Crystal; Space group; System; Functional; Remark; Result
rhombohedral InMg2SbO6; R3, no. 146; uniaxially strained by -1% along [0001]; HSE06; -; "calculated minimum direct band gap 4.266 eV; median of the optical transition energies 11.43 eV; strain energy 0.870 meV atom⁻¹; uniaxial stress σ (positive in tension) -2.286 GPa"
cubic CoRhMnSi; F-43m, no. 216; -; TM; -; "D(E) averaged from about 0.2 eV below to about 0.2 eV above E_F 0.255 states/eV per atom; mean carrier speed at the Fermi energy 6.219 10⁵ m/s; spin polarization near the Fermi level 99.93 %; largest local spin magnetic moment μ_spin 3.313 μB"
rhombohedral AgCoW2Nb4; R-3m, no. 166; -; HSE06; -; calculated band gap E_g 0.00 eV
orthorhombic SnCoCuAg; Pmmm, no. 47; -; rVV10; -; calculated band gap E_g 0.00 eV
orthorhombic AgY; Cmcm, no. 63; -; WC; -; "D(E) averaged from about 0.2 eV below to about 0.2 eV above E_F 0.910 states/eV per atom; mean carrier speed at the Fermi energy 3.021 10⁵ m/s"
orthorhombic Cu2Nb; Immm, no. 71; -; r2SCAN; without LO-TO splitting; highest optical phonon frequency at Γ 231 cm⁻¹
orthorhombic NiZnO2; Pmmm, no. 47; -; HSE06+BSE; -; E_b (lowest direct exciton) 2.764 eV
monoclinic Al3CoTi4; Cm, no. 8; -; HSE06; -; formation enthalpy -0.19 eV/atom
tetragonal Ga2Ir4Sr4SiGe; I4mm, no. 107; uniaxially strained by +2.4% along [100]; r2SCAN; -; atomic volume 23.5 Å³ per atom
tetragonal NiUSb2; P4/nmm, no. 129; -; LDA; not the ground state; atomic volume 20.1 Å³ per atom
γ′-Ni3Al; Pm-3m; -1% biaxial strain in the (001) plane; PET-OMat-S (machine-learned potential); -; "strain energy 1.511 meV atom⁻¹; mean in-plane normal stress in the tension-positive convention -2.222 GPa"
tetragonal AlPt2Ti; P4/mmm, no. 123; -2% biaxial strain parallel to (001); rev-vdW-DF2; doubtful; strain energy 7.045 meV atom⁻¹